- polar orthorhombic (Pca21) ZrO2 with Sr on 3.12% of the cation sites and compensating vacancies on 1.56% of the O sites, (111) film at -1% biaxial strain, one quasi-random Zr31SrO63 cell, single domain, axis 1 the long one and 3 along the polarization as counted from fluorite: r²SCAN+rVV10 (remark: not checked against measurements) effective piezoelectric coefficient d33,f of a clamped film along the film normal -3.65 pm/V
- hydroxylated rutile SnO2(110), with 4.7 terminal OH and 4.7 bridging OH per nm², reaction O-H* + SiMe3(NMe2) → O-SiMe3* + HNMe2 (SiMe3(NMe2) = (dimethylamino)trimethylsilane), surface cell area 1.29 nm², p = 10 Pa: transition-state theory on optB88-vdW//r²SCAN+rVV10 (remark: not checked against measurements; a lower, reacted state exists; sensitive to the slab's thickness) Arrhenius activation energy for product desorption into the gas phase at 250 °C 0.52 eV, common logarithm of k_des in s⁻¹ for the volatile product at 250 °C 11.0
- the aqueous cleavage of the Si-O bond of Si(CH3)-O at a corner of the cage Si4O6, whose other corners bear H (a cluster model of a low-k organosilicate) by water, 3 further explicit waters, in pure water, direct path with no adduct: ωB97M-V/C-PCM//B3LYP-D4 (remark: this method missed its lab check) relative Gibbs energy of the pre-reactive complex (25 °C, separated reactants as zero) 30.9 kJ mol⁻¹, free energy of activation (ΔG‡) measured from the separate reactants for replacing one Si-O bond by a new Si-O bond with 4 hydrogen transfers at 25 °C 96.3 kJ mol⁻¹, ΔG_PC relative to isolated reactants (T = 25 °C) -44.0 kJ mol⁻¹
- O dangling bond (backed by one Si) near the interface of SiO2 on Si(111), 4.2 Å into the a-SiO₂ from interface 1: HISS (remark: one site in one model; shallow levels aren't counted; the defect moves or rebonds away from this site; a metastable neutral radical may be missing) stable charge q for E_V ≤ E_F ≤ E_C of Si 1 e
- a single W adatom on Ta(110) with In in a quarter of its top layer: transition-state theory on RPBE with r²SCAN+rVV10's prefactor (remark: not checked against measurements; probably depends on the cell's size; the added element's arrangement is assumed) per-path rate constant for hopping in the lowest-barrier direction at 25 °C 1.9e-14 s⁻¹, per-path rate constant for hopping in the lowest-barrier direction at 100 °C 3.4e-09 s⁻¹, per-path rate constant for hopping in the lowest-barrier direction at 250 °C 0.0033 s⁻¹, per-path rate constant for hopping in the lowest-barrier direction at 400 °C 6.9 s⁻¹
- otherwise H-terminated GaN(0001) with one In atom substituted at the nearest equivalent top-layer site not bonded to the reaction site, reaction NH2* + H* → NH3(g) (recombinative desorption) at two neighbouring top atoms (Ga-NH2 and Ga-H), H adatoms at 0.75 per surface atom, 1.05 nm² cell: RPBE//r²SCAN+rVV10 (remark: r2SCAN+rVV10 missed its lab check on barriers) activation energy 1.21 eV, energy barrier of the reverse surface reaction, from adsorbed products 0.49 eV, E_a,overall incl. desorption (largest energy increase from any state to a later one) 1.83 eV
- gaseous SiHMe, name: hydrido(methyl)silicon: ωB97M-V//ωB97X-D3(BJ) cation relaxation energy (E_relaxed − E_neutral geometry) -0.40 eV, anion relaxation energy (E_relaxed − E_neutral geometry) -0.05 eV
- monoclinic ZrO₂ [P2₁/c, #14], Se_{O}, ground-state structure at each charge state q: DD-r²SCAN (remark: not checked against measurements) relaxation volume at charge +2, Fermi level at the top of the valence band 12.8 Å^3, V_rel (q = +2, E_F = CBM) 13.4 Å^3, slope of defect formation energy vs. (001) biaxial tensile strain, charge state +2, Fermi level at VBM -171 meV/%, dE_f/dε (uniaxial stress ∥ [100], tensile ε > 0, q = +2, E_F = E_VBM) -88 meV/%
- bare W(110), TaCl5 adsorbed on a full inhibitor layer of aniline (bound by aniline → C6H6N* + ½ H2; 2.0 per nm²), less one molecule per cell,, 1.48 nm² cell: rev-vdW-DF2//r²SCAN+rVV10 (remark: not checked against measurements) energy of molecular adsorption, with negative values meaning bound -4.40 eV
- gas-phase reaction Sn(OH)4 → Sn(OH)3 + OH: PBE0-D3(BJ) d(Sn-O) to the leaving ligand in the reactant 1.945 Å, total Wiberg-Mayer bond order to the dissociating ligand 0.75, inverse compliance constant of the breaking bond 346 N/m, QTAIM charge of the leaving ligand in the reactant -0.62 e, unrelaxed electronic dissociation energy 376 kJ mol⁻¹
- cleavage of fluorine from surface-bound SiCl₂F₂, with SiCl₂F and F both staying adsorbed, on C54-TiSi₂(111) terminated by silicon: RPBE//rev-vdW-DF2 (remark: DFT didn't follow the whole path) transition-state energy referenced to the vapour-phase reactant 1.13 eV
- the aqueous cleavage of the Ge-H bond of GeH(GeH3)(OH)-H (a cluster model of germanium) by OH⁻, 3 further explicit waters, etchant at 1 mol/L, associative path: PBE0-D3(BJ)/SMD//B3LYP-D4 (remark: this method missed its lab check) ΔG_PC relative to isolated reactants (T = 25 °C) 5.5 kJ mol⁻¹